Computed values

* NbS6WZr, atomically thin sheet: WC workfunction 5.98 eV
* SnReS4, sheet: MS2 workfunction 5.62 eV